DFT results

## Zr3In (space group Pm-3m)
r2SCAN results
Raman efficiency of the strongest peak: 0 ×10⁻⁹ per cm per sr
total Raman scattering efficiency: 0 ×10⁻⁹ per cm per sr

## B1 scandium monoselenide
r2SCAN results
Raman efficiency of the strongest peak: 0 ×10⁻⁹ per cm per sr
total Raman scattering efficiency: 0 ×10⁻⁹ per cm per sr

## iron monoaluminide (space group P4/mmm)
r2SCAN results
Raman efficiency of the strongest peak: 0 ×10⁻⁹ per cm per sr
total Raman scattering efficiency: 0 ×10⁻⁹ per cm per sr

## B2 RuTi (space group Pm-3m)
r2SCAN results
Raman efficiency of the strongest peak: 0 ×10⁻⁹ per cm per sr
total Raman scattering efficiency: 0 ×10⁻⁹ per cm per sr

## Ta2CN (space group P4/mmm)
r2SCAN results
Raman efficiency of the strongest peak: 0 ×10⁻⁹ per cm per sr
total Raman scattering efficiency: 0 ×10⁻⁹ per cm per sr

## B1 sodium iodide
r²SCAN+rVV10 and r²SCAN results
Raman efficiency of the strongest peak: 0 ×10⁻⁹ per cm per sr
total Raman scattering efficiency: 0 ×10⁻⁹ per cm per sr
mean ε∞: 3.21
lab value: electronic permittivity = 3.08

## L12 MnPt3 (space group Pm-3m)
r2SCAN results
Raman efficiency of the strongest peak: 0 ×10⁻⁹ per cm per sr
total Raman scattering efficiency: 0 ×10⁻⁹ per cm per sr

## AlGd3C (space group Pm-3m)
r2SCAN results
Raman efficiency of the strongest peak: 0 ×10⁻⁹ per cm per sr
total Raman scattering efficiency: 0 ×10⁻⁹ per cm per sr

## rock-salt magnesium sulphide
r2SCAN results
Raman efficiency of the strongest peak: 0 ×10⁻⁹ per cm per sr
total Raman scattering efficiency: 0 ×10⁻⁹ per cm per sr
mean ε∞: 4.90
lab value: electronic permittivity = 5.11 (rock-salt)

## Gd3AlO (space group Pm-3m)
r2SCAN results
Raman efficiency of the strongest peak: 0 ×10⁻⁹ per cm per sr
total Raman scattering efficiency: 0 ×10⁻⁹ per cm per sr

## antiperovskite SnCo3C
r2SCAN results
Raman efficiency of the strongest peak: 0 ×10⁻⁹ per cm per sr
total Raman scattering efficiency: 0 ×10⁻⁹ per cm per sr

## W3Ti (space group P4/mmm)
r2SCAN results
Raman efficiency of the strongest peak: 0 ×10⁻⁹ per cm per sr
total Raman scattering efficiency: 0 ×10⁻⁹ per cm per sr

## L10 PtNi
r2SCAN results
Raman efficiency of the strongest peak: 0 ×10⁻⁹ per cm per sr
total Raman scattering efficiency: 0 ×10⁻⁹ per cm per sr

## UO3 (space group Pm-3m)
r2SCAN results
Raman efficiency of the strongest peak: 0 ×10⁻⁹ per cm per sr
total Raman scattering efficiency: 0 ×10⁻⁹ per cm per sr
mean ε∞: 5.84

## VTiN2 (space group P4/mmm)
r2SCAN results
Raman efficiency of the strongest peak: 0 ×10⁻⁹ per cm per sr
total Raman scattering efficiency: 0 ×10⁻⁹ per cm per sr

## L12 TiIr3 (space group Pm-3m)
r2SCAN results
Raman efficiency of the strongest peak: 0 ×10⁻⁹ per cm per sr
total Raman scattering efficiency: 0 ×10⁻⁹ per cm per sr